Simulation summary

formula; symmetry; functional; unscreened Drude plasma frequency ħω_p [eV]; smallest principal Drude plasma energy ħω_p [eV]; −ε′/ε″ (633 nm); absorptance averaged over the solar spectrum in the opaque limit [%]; VLT (10 nm film) [%]; spectral width of the hyperbolic regime [eV]
PdPt3; I4/mmm; r²SCAN; 6.94; 6.44; 1.0; 21; 18; 0.00